DFT results

| Formula | Case | Functional | Remark | Result |
|---|---|---|---|---|
| amorphous-phase InGaZnO4 | O atom (bonded to 1 In, 1 Ga and 1 Zn; 1.62 Å from the defect) at interstitial H (charge -1; as a hydroxyl; nearest metals In at 2.6 Å, Zn at 2.6 Å, Ga at 2.7 Å, In at 2.7 Å and In at 2.7 Å) | r²SCAN | not checked against measurements; a learned potential made the glass; metals trap two of the electrons, and in HSE06 such forms are almost never as stable as charge +1; without the cell's charged background, about 0.2 eV higher per unit of positive charge; with the core hole its sign may differ | O 1s XPS binding energy shift (initial-state approximation) referenced to the mean of all O sites in the defect-free film -0.31 eV; initial-state ΔBE(O 1s) vs. the same atom without the defect -0.01 eV |
| free-standing (111) slab of monoclinic (P21/c) Hf0.5Zr0.5O2 with 5 cation layers | Hf and Zr in alternate planes, bare | one-shot HSE06 on r2SCAN+rVV10 orbitals and geometries | not checked against measurements; the k-mesh can miss a band edge | depth of the bulk conduction band minimum below the mean vacuum level of the two faces 2.56 eV |